DFT results

| Crystal | Space group | System | Functional | Result |
|---|---|---|---|---|
| Nb₄N₃ | No. 139 | Clᵢ migration, on the way Cl takes a site of N and pushes that atom out, at the highest saddle for diffusion in three dimensions, Cl next to 4 Nb and 2 N, host Nb/N displaced off the lattice sites | r2SCAN meta-GGA | lower local-mode energy ħω_⊥ of chlorine transverse to the path (frozen host) 44 meV; higher Cl vibrational frequency ħω normal to the jump path in a rigid host lattice 72 meV |
| Ni2Si | Pnma | Cl trapped at a vacancy of Ni, the lowest of the inequivalent Ni sites, Cl next to 8 Ni, one Si atom moved from its own site to a site of Ni | r2SCAN meta-GGA | ħω_min of the three Cl normal modes (frozen host) 18 meV; Cl LVM energy (middle of 3 modes, fixed host) 25 meV; highest of the three localised-mode energies of chlorine (frozen host) 37 meV |